First-principles data

Compound, Symmetry, Case, Functional, ¹⁷O Fermi contact term [MHz], A_dip(¹⁷O) (A∥ = A_iso + 2A_dip) [MHz], ¹⁷O NQCC [MHz], Site spin magnetisation (Voronoi-cell integration) [electrons]
monoclinic HfO2, P21/c, "F on O's site next to Ti on Hf's site, charge 0, spin 1/2, on the O site with 3 Hf at a mean 2.08 Å, about C1 symmetry, nucleus: O with 1 Ti at 2.00 Å and 2 Hf at 2.04 to 2.11 Å, 2.0 Å from the atom with the most spin", DD-PBE0 on HSE06 geometries, 4.50, -1.12, -0.98, 0.006